Computed values

SnSi2Ge3C2 (Pmm2) | r²SCAN (remark: doubtful: the cell and its end members may not have kept one structure) | energy of mixing from SnSi5C2 and SnGe5C2 in the Pmm2 structure 17.06 meV/atom